Computed values

tetragonal ordered MgTe0.8S0.2 in I-4, temperature: 900, bands: hse06, doping: 20
functional: Boltzmann transport with scattering in proportion to the density of states (r2SCAN's bands fitted to HSE06's, with spin-orbit coupling)
Seebeck coefficient α with DOS-proportional scattering at an n-type carrier density of 10²⁰ cm⁻³ and 900 K: -33 μV K⁻¹
Seebeck coefficient at 900 K and a hole concentration of 10²⁰ cm⁻³ (scattering rate proportional to the DOS): 279 μV K⁻¹

rhombohedral CdAlSbTe in R3m, temperature: 900, bands: hse06, doping: 20
functional: Boltzmann transport with scattering in proportion to the density of states (r2SCAN's bands fitted to HSE06's, with spin-orbit coupling)
Seebeck coefficient α with DOS-proportional scattering at an n-type carrier density of 10²⁰ cm⁻³ and 900 K: 9 μV K⁻¹
Seebeck coefficient at 900 K and a hole concentration of 10²⁰ cm⁻³ (scattering rate proportional to the DOS): 125 μV K⁻¹

orthorhombic CdBe2Se3 in Fdd2, temperature: 900, bands: hse06, doping: 20
functional: Boltzmann transport with scattering in proportion to the density of states (r2SCAN's bands fitted to HSE06's, with spin-orbit coupling)
Seebeck coefficient α with DOS-proportional scattering at an n-type carrier density of 10²⁰ cm⁻³ and 900 K: -105 μV K⁻¹
Seebeck coefficient at 900 K and a hole concentration of 10²⁰ cm⁻³ (scattering rate proportional to the DOS): 176 μV K⁻¹